Computed values

With DFT (LDA), we obtain for rhombohedral CoRh3Bi4S4 [R3, No. 146] (remark: doubtful: it includes the strain energy of another functional's geometry) a formation energy from the elements of -0.49 eV atom⁻¹. Calculations on InSiTe3 [P-31m] (+1% biaxial strain in the (0001) plane) with SevenNet-l3i5+D3(BJ) (machine-learned potential) yield an atomic volume of 31.1 Å3/atom.